{"compound": "trigonal Hf2 Se3 Te1", "space_group": "P3m1, no. 156", "system": "P-on-Te substitution (P_Te) (site 1 of 2), 1 in 8", "method": "HSE06+D3(BJ)", "remark": "doubtful: it includes the strain energy of another functional's geometry", "substitutional energy [eV]": 1.09}
{"compound": "Cu7Al", "space_group": "Fm-3m", "system": "Zn substituting for Al, 1 in 4", "method": "r²SCAN+SOC", "substitutional energy [eV]": 0.50}
{"compound": "orthorhombic Ba3 O7 Sr4", "space_group": "Immm, no. 71", "system": "Se-on-O substitution (Se_O) (site 4 of 4), 1 in 14", "method": "r²SCAN+D3(BJ)", "substitutional energy [eV]": 2.47}
{"compound": "MnPd4Cu3", "space_group": "P4/mmm", "system": "Ag substituting for Cu (site 2 of 3), 1 in 12", "method": "r²SCAN+rVV10", "remark": "not the ground state", "substitutional energy [eV]": 0.35}
{"compound": "Zr2AuAl2", "space_group": "C2/m", "system": "Ga substituting for Au, 1 in 6", "method": "SevenNet-0 (machine-learned potential)", "substitutional energy [eV]": 0.28}
{"compound": "monoclinic In2 N1 P1", "space_group": "Cm, no. 8", "system": "Se-on-P substitution (Se_P) (site 3 of 3), 1 in 9", "method": "r2SCAN meta-GGA", "substitutional energy [eV]": -0.46}
{"compound": "tetragonal Ge2 Hf1 Ta1 V2", "space_group": "P4mm, no. 99", "system": "Ti-on-Hf substitution (Ti_Hf), 1 in 4", "method": "r²SCAN+D3(BJ)-ATM", "substitutional energy [eV]": 0.17}
{"compound": "HfPtAl", "space_group": "P-62c", "system": "Zr substituting for Hf, 1 in 12", "method": "HSE06 hybrid DFT", "substitutional energy [eV]": -0.08}